formula; system; method; remark; result
amorphous SiO2 with 4.1 Si-CH3 groups/nm²; "surface Si atom (bonded to 3 O, and to O of the adsorbate; 1.1 Å below the adsorbate-free surface's top heavy atom) beside reacted acetylacetone (enol) (turned into C6H11O2 (with CH3 from the slab, on Si)), adsorbed at a surface density of 0.69 × 10¹⁴ per cm²"; r2SCAN on r2SCAN+rVV10 geometries; "one small patch, and a learned potential made the glass; other products may be lower"; "ground-state QTAIM charge of Si 3.22 e; final-state Bader charge of Si, including the core-hole charge 3.46 e"
the reaction SiI2OCH(CH3)2* → CH3CH(CH3)O* + SiI2* on Si-terminated C54-TiSi2(111); -; optB88-vdW//rev-vdW-DF2; the same calculation in rev-vdW-DF2 missed its lab check; intrinsic activation energy of the surface step, from the adsorbed reactant 0.55 eV
amorphous Al2O3 surface with an OH density of 7.2 nm⁻²; "reaction O-H* + MoO2Cl2 → O-MoO2Cl* + HCl at a full inhibitor layer of 1,2-ethanedithiol (bound by ethanedithiol + OH* → C2H5S2* + H2O; 2.7 per nm²), 1.11 nm² slab cell, gas phase at 10 Pa"; transition-state theory on optB88-vdW//r2SCAN+rVV10; "not checked against measurements; one patch of a glass that a learned potential made; the slab has a lower form; with estimated vibrations"; log10 k_fwd (k_fwd in s⁻¹, adsorbed reactant) at 400 °C 2.1
reaction C2F4(g) + e⁻ → CF2⁺(g) + CF2(g) + 2e⁻; parent molecule: tetrafluoroethylene; CCSD(T)//ωB97X-D3(BJ); -; thermochemical reaction threshold ΔE(0 K) 14.22 eV
amorphous HfO2 surface with an OH density of 6.7 nm⁻²; reaction O-H* + Mo(C6H6)2 → O-Mo(C6H6)(C6H6·H)*, cell footprint 1.19 nm²; optB88-vdW//r2SCAN+rVV10; "not checked against measurements; a structure isn't fully relaxed; one patch of a glass that a learned potential made"; ΔEr for forming the adsorbed products from the non-interacting reactants -0.29 eV
indium-doped HfO2 in the polar Pca2_1 phase, In on 6.25% of cation sites with compensating V_O on 1.56% of O sites; biaxially strained (+2%) (111) film, one Hf30In2O63 special quasi-random supercell, monodomain state, direction 1 the long axis and direction 3 the polar axis, with P measured from fluorite; r2SCAN+rVV10; not checked against measurements; "C11 311 GPa; C22 382 GPa; C33 386 GPa; C23 118 GPa; C13 86 GPa; C12 114 GPa"
the reaction AlH(Cp)* → AlH* + (Cp)* on Al/Rh-terminated RhAl(110); -; rev-vdW-DF2; this method puts whole depositions too far uphill; ΔE of reaction with adsorbates at infinite separation 0.07 eV
the third transition state in the aqueous cleavage of the Ge-Ge bond of Ge(GeH3)3-GeH3 (a cluster model of germanium) by water; "3 further explicit waters, in pure water, direct path with no adduct; at this point: H transfer"; ωB97M-V/SMD//B3LYP-D4; -; "central Ge atomic charge (IAO) 0.40 e; q_IAO(leaving Ge) -0.17 e"
Ti(HBr)N* formation from Ti(NH)Br* on N/Ti-terminated TiN(100); -; harmonic transition-state theory on RPBE//rev-vdW-DF2; -; "log10 of the rate constant of the forward reaction in s⁻¹ at 200 °C -16.2; log10 of the rate constant of the forward reaction in s⁻¹ at 300 °C -11.0; log10 of the rate constant of the forward reaction in s⁻¹ at 400 °C -7.4; log10 of the reverse rate coefficient in s⁻¹ at 300 °C 12.4"
gaseous ReOF2⁻; triplet, anion of: difluorooxorhenium; B2GP-PLYP-D3(BJ)//ωB97X-D3(BJ); a ground state's spin is unsure; singlet–triplet splitting ΔEST (singlet minus triplet, no ZPE) -0.06 eV
single Pb atom on freestanding pristine hexagonal bilayer SiO2; -; HSE06+rVV10 on r2SCAN+rVV10 geometries; the same calculation in r2SCAN+rVV10 missed its lab check; "−ΔE_ads at the most stable site, relative to the free atom 0.28 eV; relative energy of the permeation transition state (reference: isolated atom) 1.64 eV"
the intermediate in the aqueous oxidation of the Si-H bond of Si-H on the dimer of a nine-atom cage cut from Si(100) and capped with H (a cluster model of silicon) by H2O2; "3 further explicit waters, etchant at 1 mol/L, multistep oxidation; at this point: adduct"; B3LYP-D4/C-PCM; -; "d(Si–H) for the bond to the leaving group 1.495 Å; Si–O distance to the incoming group 1.955 Å; angle between the newly bound group and the leaving group at the reaction center 87 °"
Cl on O's site in amorphous In-Ga-Zn oxide (In:Ga:Zn = 2:1:1); at an O site originally bonded to Zn at 1.99 Å, Zn at 2.02 Å, In at 2.15 Å, In at 2.17 Å; r2SCAN meta-GGA; "a learned potential made the glass; not checked against measurements; one site in one model"; "reaction energy for filling the oxygen vacancy with ½Cl2 (charge state 0 → +1, Fermi level at the CBM, negative if favorable) -2.51 eV; reaction energy for filling the oxygen vacancy with ½Cl2 (charge state +2 → +1, Fermi level at the CBM, negative if favorable) -2.62 eV"
amorphous InGaZnO4 surface with an OH density of 6.9 nm⁻²; "reaction O-H* + O-WF5* → (O)2WF4* + HF (later ligand exchange; following O-H* + WF6 → O-WF5* + HF; the grafted W is bonded to one O and one OH of the surface), cell cross-section 1.16 nm² parallel to the surface"; ωB97M-V//r2SCAN+rVV10; "r2SCAN+rVV10 missed its lab check on barriers; one patch of a glass that a learned potential made"; "activation energy 1.00 eV; ΔE‡_rev (adsorbed products) 0.79 eV"
elementary step CH3C(N)NC(CH2)CHO* + * → CH3C(N)NC(CH2)CO* + H* on Cu(111); -; optB88-vdW//rev-vdW-DF2; the same calculation in rev-vdW-DF2 missed its lab check; intrinsic activation energy of the surface step, from the adsorbed reactant 1.10 eV
β-Ga2O3; hydrogen in an interstitial position (H_i), charge +1, Cs symmetry, local vibrational mode: the highest of 3, mainly a stretch of O-H; r2SCAN meta-GGA; rough, as the stretch pulls hard on its neighbours; "H→D isotope shift of the defect's harmonic vibrational frequency -529.1 cm⁻¹; harmonic frequency ratio r = ω(H)/ω(D) for deuterium substitution of the defect's hydrogen 1.351; harmonic isotopic shift on replacing ¹⁶O with ¹⁸O at a site 1.06 Å from the defect's H -9.0 cm⁻¹"